LiHS (space group C2, monoclinic), gap: HSE06 | the Bethe-Salpeter equation (on r2SCAN's bands, from HSE06's gap) | first bright exciton energy (based on the HSE06 gap): 4.25 eV
K8LaCo (space group P-3m1) | r2SCAN meta-GGA | volumetric mass density: 1.41 g cm⁻³ | E_compound − E_competing phases: 59 meV/atom | atomisation energy per atom: 1.50 eV atom⁻¹ | DOS(E_F): 0.72 per eV per atom
Ta4GaC3 (space group P63/mmc) | r2SCAN meta-GGA | formation enthalpy: -0.66 eV atom⁻¹
TlBa2TaO6 (space group Fm-3m, cubic), species: CO2 | r2SCAN meta-GGA | negative of the reaction energy for CO2 uptake: 1.83 eV per molecule | CO2 mass uptake (step 1): 4.4 %
Rb5In4I9 (space group P-3m1, trigonal) | r2SCAN meta-GGA | volumetric mass density: 3.96 g cm⁻³ | E_compound − E_competing phases: 28 meV/atom | atomisation energy per atom: 2.54 eV atom⁻¹
CsBiHf2O6 (space group R3m) | r2SCAN+rVV10 | volumetric mass density: 8.77 g cm⁻³ | E_compound − E_competing phases: 76 meV/atom | atomisation energy per atom: 6.22 eV atom⁻¹
K3MoS3 (space group P-62m, hexagonal) | r2SCAN+rVV10 | computed minimum direct band gap: 1.37 eV
SrPbO2 (space group Cc, monoclinic) | r2SCAN+rVV10 | formation enthalpy: -2.14 eV atom⁻¹
ThNH (space group F-43m, cubic) | r2SCAN meta-GGA | net magnetization: 0.00 μB per atom
BaFeO3 (space group P-3m1, trigonal) | r2SCAN+U | volumetric mass density: 5.67 g cm⁻³ | E_compound − E_competing phases: 77 meV/atom; vs measured: BaFeO3 (perovskite type): density 6.303 g/cm³ (X-ray cell volume)
KInSn2 (space group I-42d) | r2SCAN meta-GGA | net magnetization: 0.00 μB per atom
Li2Y2HgTeSe4 (space group P3m1) | r2SCAN+D4 | net magnetization: 0.00 μB per atom